Calculated properties

Al(C2H5)2F(ads) → Al(C2H5)2(ads) + F(ads) on Al-terminated γ-TiAl(110) was studied in harmonic transition-state theory on r2SCAN+rVV10//rev-vdW-DF2 (remark: the same calculation in rev-vdW-DF2 missed its lab check on barriers; the slab's lower magnetic state isn't used; a reactant or product has no intact minimum), where its log10(kf/s⁻¹) at 200 °C equals 6.8, its log10(kf/s⁻¹) at 300 °C equals 7.9, its log10(kf/s⁻¹) at 400 °C equals 8.7 and its base-10 logarithm of the reactive sticking coefficient at 300 °C equals 0.0.